DFT results

Crystal; Symmetry; Method; Result
Ti7Bi4; C2/m; r2SCAN; magnetic moment 0.00 μB/atom
Tutton salt Tl2Mg(SO4)2·6H2O; -; HSE06; computed band gap 6.11 eV
Ta3GaN; Cmcm; r2SCAN; "mean Bader basin volume (Ta) 14.9 Å³; mean Bader basin volume (Ga) 16.7 Å³; mean Bader basin volume (N) 10.1 Å³"
VWRuPt; Pmmm; r2SCAN; "elastic constant (C11) 397 GPa; elastic constant (C12) 221 GPa; elastic constant (C13) 267 GPa; elastic constant (C22) 491 GPa; elastic constant (C23) 198 GPa; elastic constant (C33) 419 GPa"